Simulation summary

Q: What does r2SCAN give for a complex of a Zn-for-Ga substitution and a Te-for-As substitution (Zn_Ga–Te_As) in CuAu-type In0.5Ga0.5As (In and Ga in alternate (001) planes (the real alloy is mostly random), charge 0, atom: Zn with 3 As at 2.43 to 2.44 Å and 1 Te at 2.74 Å, part of the defect)?
A: The ground-state partial charge on zinc from Bader analysis is 0.57 e.

Q: What does r2SCAN on r2SCAN+rVV10 geometries give for a Zn atom (in C2H5Zn; bonded to C, and to Ge of the surface) of the adsorbed product of the step Ge-H* + ZnEt2 → Ge-ZnEt* + C2H6 on H-covered Ge(100)-p(2×1) with all dimers doubly occupied (one H per dimer Ge) (coverage 0.78 per nm²) (remark: the product may have lower forms)?
A: The Bader effective charge of zinc in the ground state is 0.55 e, the Bader charge on core-ionised Zn, counting the hole's positive charge is 0.90 e and the screening electrons gained by the adsorbate with the core hole (Bader count, which overstates charge transfer) is 0.52.

Task: estimate the r2SCAN result for a complex of a N-for-Se substitution and an In-for-Zn substitution (N_Se–In_Zn) in zinc-blende ZnSe (charge 0, atom: Zn with 1 N at 1.99 Å and 3 Se at 2.51 to 2.54 Å, 2.0 Å from the defect).
Answer: ground-state partial charge on zinc from Bader analysis 0.91 e and change in Zn Bader charge relative to the perfect crystal 0.10 e

Task: estimate the r2SCAN on r2SCAN+rVV10 geometries result for a Zn atom (in a molecule with no bond to the surface; bonded to 2 C) of intact adsorbed ZnEt2 on α-cristobalite SiO2(101) with 2.4 OSiMe3 and 2.4 OH per nm² (coverage 0.61 per nm²) (remark: one of several forms of this termination).
Answer: Bader effective charge of zinc in the ground state 0.81 e, Bader charge on core-ionised Zn, counting the hole's positive charge 1.36 e and screening electrons gained by the adsorbate with the core hole (Bader count, which overstates charge transfer) 0.13

Task: estimate the r2SCAN result for a complex of a Zn-for-Al substitution and an Y-for-Al substitution (Zn_Al–Y_Al) in α-aluminum(III) oxide (charge -1, atom: Zn with 6 O at 1.91 to 2.24 Å, part of the defect).
Answer: ground-state partial charge on zinc from Bader analysis 1.34 e

Q: What does r2SCAN give for vacancy-assisted Zn migration in niobium diboride (P6/mmm, #191) (on Nb's site, paired with a vacancy of Nb)?
A: The Bader charge of Zn in the lowest-energy configuration is 0.76 e, the μ(Zn) in the lowest-energy state is 0 Bohr magnetons, the relaxation volume Ω_rel of the lowest-energy state is -3.6 Å³ and the shortest Zn–B interatomic distance in the most stable configuration is 2.10 Å.

Q: What does r2SCAN on r2SCAN+rVV10 geometries give for a surface Zn atom (bonded to 2 F and O, and to S of the adsorbate; 0.2 Å below the adsorbate-free surface's top heavy atom) beside intact adsorbed EtSH on fluorinated wurtzite ZnO(10-10), with 11.9 F per nm² (coverage 0.75 per nm²) (remark: the surface is metastable, as it has a lower form; a bond of the surface opens)?
A: The Bader effective charge of zinc in the ground state is 1.30 e and the Bader charge on core-ionised Zn, counting the hole's positive charge is 1.87 e.

Task: estimate the r2SCAN result for Zn migration by the interstitial mechanism in MoP (P-6m2).
Answer: QB(Zn, TS) from Bader charge analysis 0.12 e, local magnetic moment on Zn in the transition state 0 Bohr magnetons, relaxation volume ΔV_rel at the transition state 15.2 Å³, minimum Zn-P distance at the transition state 2.24 Å and minimum Zn-Mo distance at the transition state 2.39 Å

Q: What does r2SCAN on r2SCAN+rVV10 geometries give for a Zn atom (in C2H5Zn; bonded to C, and to 3 O of the surface) of the adsorbed product of the step O-H* + ZnEt2 → O-ZnEt* + C2H6 on TiN(111), with a full layer of O in the places of the next N, and H on one O in three (coverage 1.08 per nm²) (remark: an idealized termination; the product may have lower forms)?
A: The Bader effective charge of zinc in the ground state is 1.04 e, the Bader charge on core-ionised Zn, counting the hole's positive charge is 1.57 e and the screening electrons gained by the adsorbate with the core hole (Bader count, which overstates charge transfer) is 0.42.